bare monoclinic-phase ZrO2 (-111) substrate, Co atom (bonded to 7 C, and to Zr of the surface) of intact adsorbed CoCp(CO)2, θ = 0.75 nm⁻² by r2SCAN ΔSCF on r2SCAN+rVV10 geometries (remark: not checked against measurements; less sure for a transition metal in a compound) -> initial-state part of the Co 2p3/2 shift (relative to Co bonded to 7 C in gaseous CoCp(CO)2) 0.14 eV